At the HSE level, a vacancy of O in monoclinic ZrO2 (P21/c) (on the O site with 3 Zr neighbours at a mean 2.09 Å, net spin 1 μB at charge +1 and 0 μB at charge 0, in a metastable form at charge 0) (remark: such barriers missed their lab check, and real ones can be far lower) shows a classical capture barrier from the configuration-coordinate curves (electron capture at charge +1) of 0.03 eV and a Marcus capture barrier (electron capture at charge +1) of 0.02 eV.
At the HSE06 on r²SCAN geometries level, β-Ga2O3 (C2/m) with Br on 2.78% of the O sites (1.6×10²¹ cm⁻³) (periodic array of neutral dopants, site beside 3 Ga (1 of them tetrahedral), at the undoped r2SCAN lattice, no spin-orbit coupling) (remark: this method missed its lab check; forms that distort the whole host were lower) shows a Fermi level above the valence band edge of 5.257 eV, a rise of the absorption edge of 1.131 eV, an optical effective mass of the electrons of 0.452 m_e and a unscreened plasma energy of 2.20 eV.
According to DFT-LDA, Y-substituted wurtzite AlN (16.7% cation-site substitution) (stress-free, one Al40Y8N48 SQS, homogeneous ferroelectric reversal along the path through the layered-hexagonal nonpolar reference) (remark: not checked against measurements) has a switching barrier of 192.1 meV per formula unit and an energy of the reversed state relative to the start, with the dopants left in place of 4.8 meV per formula unit.
At the GGA-PBEsol level, a single Ir adatom on 4H-SiC(0001), with one H on each top Si atom (remark: the same calculation in r2SCAN+rVV10 missed its lab check on barriers; the adatom is metastable, as it's lower once it enters or rearranges the surface; it may sink or react before it hops; it has partly or wholly broken a bond of the surface) shows a hopping diffusion barrier in the easiest direction of 0.416 eV.
At the ωB97M-V//ωB97X-D3(BJ) level, the gas-phase dissociation AlHBr⁺ → AlH⁺ + Br (remark: not checked against measurements) shows a dissociation energy at 0 K of 3.76 eV.
According to ωB97M-V//ωB97X-D3(BJ), gaseous SbH2Br (name: bromodihydridoantimony) has a Br 4p share of the orbital emptied by vertical ionization of 41 %, a Sb 5p share of the orbital emptied by vertical ionization of 36 %, a Sb 5s share of the orbital emptied by vertical ionization of 12 %, a H 1s share of the orbital emptied by vertical ionization of 11 % and a root-mean-square radius of the orbital emptied by vertical ionization of 2.0 Å.
According to r²SCAN, Nb at the W position (Nb_W) in 2H-tungsten disulfide (P63/mmc) (2H polytype, at the measured lattice, charge -1, atom: S with 2 W at 2.40 Å and 1 Nb at 2.44 Å, 2.4 Å from the defect) has a Bader charge of S (ground state) of -0.74 e and a change in the Bader charge of S (from the perfect crystal) of -0.06 e.
According to HSE, a vacancy on the Ga sublattice (V_Ga) in IGZO (P2/m) (Ga and Zn ordered in rows, charge 0, spin 1/2, about C1 symmetry, nucleus: Ga with 4 O at 1.78 to 1.89 Å, 4.01 Å from the atom with the most spin) (remark: the state is in doubt) has a quadrupole coupling eQVzz/h of ⁶⁹Ga of -24.1 MHz, a field-gradient asymmetry η of 0.05 and a net spin on the atom (in its Voronoi cell) of 0.000 electrons.
According to DFT-LDA, monoclinic (P21/c) Hf0.5Zr0.5O2 with Sm on 12.5% of the cation sites and compensating vacancies on 3.12% of the O sites (stress-free, one quasi-random Hf14Zr14Sm4O62 cell) has a mean static permittivity (at fixed strain) of 18.4, a lowest principal static permittivity (at fixed strain) of 15.7, a middle principal static permittivity (at fixed strain) of 18.9 and a highest principal static permittivity (at fixed strain) of 20.5.
According to ωB97M-V//ωB97X-D3(BJ), gaseous WCl2Br3 (name: tribromodichlorotungsten) has a change in the cation's energy on relaxing from the neutral's geometry of -0.18 eV and a change in the anion's energy on relaxing from the neutral's geometry of -0.33 eV.
According to DFT-LDA, nonstoichiometric perovskite CaTiO3 missing 1 Ti and 2 O per 8-formula-unit supercell (lowest-energy config. found, stress = 0, SG P1, pseudocubic a ≤ b ≤ c) (remark: the same calculation in r2SCAN+rVV10 missed its lab check; the cell is polar, so this may be a frozen ferroelectric's response) has a soft-mode frequency along a of 90 cm-1, a soft-mode frequency along b of 136 cm-1, a soft-mode frequency along c of 124 cm-1, a soft-mode share of the ionic permittivity along a of 0.16, a soft-mode share of the ionic permittivity along b of 0.22 and a soft-mode share of the ionic permittivity along c of 0.10.
According to r²SCAN, Mg substituting for Ru in amorphous Ru50Ta50 (mean value over the sites sampled) (remark: this method missed its lab check; a learned potential made the glass; only 1 site gave a value; sites were chosen for an easy hop of the host's atom) has an activation energy of the vacancy hop relative to Ru's own (barrier difference less binding) of -0.68 eV.
According to HSE, CaPb3 (Pm-3m) (crystal structure from r2SCAN) (remark: the lattice has imaginary phonons at 295 K in one or more functionals) has a ballistic conductance per area (across the (001) plane) of 0.309 ×10¹⁵ S/m², a ballistic conductance per area (across the (110) plane) of 0.334 ×10¹⁵ S/m² and a ballistic conductance per area (across the (111) plane) of 0.339 ×10¹⁵ S/m².
At the PBEsol ΔSCF on r²SCAN+rVV10 geometries level, a surface Hf atom (bonded to 4 O, and to Cl of the adsorbate; 0.5 Å below the adsorbate-free surface's top heavy atom) beside reacted MoO2Cl2 (split into ClMoO2 (on Hf and O) and Cl (on Hf)) on clean (001)-oriented monoclinic HfO2 surface (θ = 0.95 nm⁻²) (remark: its lab check passed, but had no case like this; the surface is metastable, as it has a lower form; its calibration, in a metal, may not carry over; other products may be lower; less sure for a transition metal in a compound) shows a core-level Hf 4f7/2 binding energy (from the vacuum level of the adsorbate-free surface, calibrated to one measured line) of 21.94 eV.
At the HSE06 ΔSCF level, an O atom (bonded to 2 Si at 1.58 to 1.84 Å with an angle of 115°; 1.8 Å from the defect's centre; 3.0 Å into the amorphous SiO2 from the interface at the Si face (0001) of 4H-SiC) at a Si dangling bond (backed by three O) (charge -1; 4.7 Å into the amorphous SiO2 from the interface at the Si face (0001) of 4H-SiC) in a stack of SiO2 on polar 4H-SiC surfaces (remark: atoms' shifts narrowly missed their lab check; one small model of the interface) shows a core-level O 1s binding-energy shift (relative to the mean line inside the amorphous SiO2 without the defect) of -2.72 eV.
At the r²SCAN+rVV10 level, one Rh atom on free-standing monolayer graphene with a V2 defect singly H-terminated at all 4 rim sites (at its final position after adsorption) (remark: this method missed its lab check) shows a distance from the sheet's mid-plane of 1.50 Å.
At the rev-vdW-DF2 level, Zn_Si in IrSi(011) (Si termination, depth 1.5 Å) (indices refer to a cell with b < a < c) shows a height of Zn above the clean surface's top atoms of -1.64 Å, a displacement of Zn from the lattice site of 0.16 Å, a distance from Zn to the nearest Ir of 2.54 Å, a distance from Zn to the nearest Si of 2.58 Å, a Bader charge of Zn of 0.41 e and a largest displacement of a host atom of 0.20 Å.
According to r²SCAN+rVV10, an isolated Ru adatom on Cu(100) under 3% biaxial compressive strain has a distance to the nearest Cu atom (at the easiest hop's saddle) of 2.36 Å, a height above the clean surface's outermost atom (at the easiest hop's saddle) of 1.86 Å, a Bader charge (at the easiest hop's saddle) of 0.08 e and a magnitude of its Hirshfeld spin moment (at the easiest hop's saddle) of 2.63 μB.
According to rev-vdW-DF2, the reaction Mo(HCl)(NH2)Cl3* → Mo(NH2)Cl3* + HCl* on Mo/N-terminated β-Mo2N(001) (remark: this method puts whole depositions too far uphill) has a reaction energy (each species adsorbed separately) of -0.06 eV.
According to r²SCAN+rVV10//rev-vdW-DF2, the dissociation of Si3H8* into SiH3SiHSiH3* and H* on the Si-terminated CoSi2(111) surface precovered with 16.1 Si atoms/nm² (surface cell area 1.12 nm²) (remark: the same calculation in rev-vdW-DF2 missed its lab check on clean surfaces' barriers) has an activation barrier from the adsorbed reactant of 0.45 eV, a reverse activation barrier from the separately adsorbed products of 1.67 eV and an energy of the transition state relative to the gas-phase reactant of -0.03 eV.
According to ωB97M-V//ωB97X-D3(BJ), gaseous GeMe2(OiPr) (name: isopropoxodimethylgermanium) (remark: not checked against measurements) has an adiabatic electron affinity of 1.61 eV.
According to r²SCAN + Landauer transport, Ti substituting for Al at the Σ3 (112)[1-10] symmetric tilt grain boundary in CsCl-type RuAl (4.59 solute atoms per nm²) (remark: this method missed its lab check on pure metals' clean boundaries; may not be converged) has a specific resistance added to the clean boundary's of 0.077 fΩ m², a specific resistance of 0.732 fΩ m², a mean electron reflection probability of 50.0 % and a Landauer conductance per area of 0.6829 ×10¹⁵ S/m².
At the r²SCAN level, a Zn atom (neighbours O at 1.98, 1.98, 2.06 and 2.15 Å; nearest metal Ga at 2.82 Å; 2.01 Å from the defect) at an O vacancy (charge +1; the missing O was bonded to 2 Ga and 1 Zn; nearest metals Ga at 1.6 Å, Zn at 2.0 Å, Ga at 2.5 Å, Zn at 2.9 Å and Ga at 3.1 Å) in amorphous Ga-Zn-O with Ga:Zn = 2:1 (remark: not checked against measurements; a learned potential made the glass; the isotropic part lacks core polarization; this form is never the stable one in HSE06) shows an isotropic ⁶⁷Zn hyperfine coupling of 41.9 MHz, a principal ⁶⁷Zn hyperfine value (smallest in size) of 37.2 MHz, a principal ⁶⁷Zn hyperfine value (middle in size) of 40.4 MHz and a principal ⁶⁷Zn hyperfine value (largest in size) of 48.1 MHz.
According to PBEsol ΔSCF on r²SCAN+rVV10 geometries, a surface Ni atom (bonded to 6 Al and 4 Ni, and to N of the adsorbate; level with the adsorbate-free surface's top heavy atom) beside intact adsorbed NH2 on bare NiAl (110) substrate (θ = 1.08 nm⁻²) (remark: its lab check passed, but had no case like this) has a core-level Ni 2p3/2 binding energy (from the Fermi level, calibrated to one measured line) of 852.52 eV and a core-level Ni 2p3/2 binding-energy shift (relative to the substrate's own line) of -0.35 eV.
At the LAK ΔSCF on r²SCAN geometries level, a Zn atom (with a share of the trapped electrons; neighbours O at 2.00, 2.07 and 2.21 Å; nearest metal Zn at 2.58 Å; 1.59 Å from the defect) at an O vacancy (charge 0; the missing O was bonded to 1 Ga and 3 Zn; nearest metals Zn at 1.4 Å, Zn at 1.6 Å, Zn at 2.0 Å, Ga at 2.5 Å and Zn at 2.9 Å) in amorphous In-Ga-Zn oxide (In:Ga:Zn = 1:3:6) (remark: not checked against measurements; a learned potential made the glass) shows a core-level Zn 2p binding-energy shift (relative to its element's mean in the defect-free film) of 0.07 eV.
At the ωB97M-V//ωB97X-D3(BJ) level, gaseous NbFCl3 (name: trichlorofluoroniobium) shows a Nb 4d share of the extra electron's orbital in the relaxed anion of 70 %, a Cl 3p share of the extra electron's orbital in the relaxed anion of 19 %, a share of the extra electron's orbital in the relaxed anion that lies outside the free atoms' occupied shells of 7 % and a root-mean-square radius of the extra electron's orbital in the relaxed anion of 1.6 Å.
At the GGA-PBEsol level, N solute atom at the [1-10]-axis Σ11 symmetric tilt CSL boundary on the (113) plane of fcc Ir (solute coverage of one atom per 0.86 nm²) (remark: only its sign in r2SCAN was checked against measurements) shows a Rice-Wang change in the work of separation per solute atom (negative if embrittling) (solute at its most stable site on either fracture surface) of -2.91 eV.
According to HSE, Zn and Ta co-doped wurtzite AlN (25% and 12.5% of cation sites, respectively) (no applied stress, one SQS realization with cell contents Al30Zn12Ta6N48, uniformly poled (one domain)) (remark: not checked against measurements) has a piezoelectric constant e33 of 1.68 C/m², a piezoelectric constant e31 of -0.45 C/m², a piezoelectric constant e15 of -0.24 C/m² and a piezoelectric constant e31,f of a clamped film of -1.13 C/m².
According to GGA-PBEsol, a freestanding 0.9-nm-thick (111)-oriented thin film of platinum (Fm-3m) (d = 4 ML, current parallel to [10-1], T = 300 K) (remark: not checked against measurements) has a ballistic conductance per width of 22.1 G₀/nm, a ballistic conductance per cross-sectional area of 1.89 ×10¹⁵ S/m², a ratio to the bulk's ballistic conductance per area of 0.884 and a ratio to the bulk's conductivity (at the same constant relaxation time) of 0.755.
According to rev-vdW-DF2//r²SCAN+rVV10, the reaction H* + H* → H2(g) (recombinative desorption) at the two atoms of one dimer (Si-H and Si-H) on strained Si(001)-2x1:H (−3.0% in-plane, negative for compression) (2.22 nm² surface cell) (remark: r2SCAN+rVV10 missed its lab check on barriers) has an activation barrier of 2.52 eV and a reverse barrier (from the adsorbed products) of 0.65 eV.
At the r²SCAN level, Sc-substituted wurtzite GaN (20.8% cation-site substitution) (zero stress, one Ga38Sc10N48 special quasirandom structure (SQS)) (remark: not checked against measurements) shows an electromechanical coupling kt² of 4.7 %.
According to ωB97M-V//ωB97X-D3(BJ), gaseous HfCl⁺ (cation of: hafnium monochloride) (remark: spin-contaminated) has a ground-state spin multiplicity of 1.